Q: What does r2SCAN on r2SCAN+rVV10 geometries give for a surface Hf atom (bonded to 6 O, and to C of the adsorbate; 1.4 Å below the adsorbate-free surface's top heavy atom) beside intact adsorbed Pt(MeCp)Me3 on bare monoclinic HfO2(-111) (coverage 0.76 per nm²)?
A: The ground-state q_Bader(Hf) is 2.62 e and the Bader charge of Hf with the core hole (hole charge included) is 2.73 e.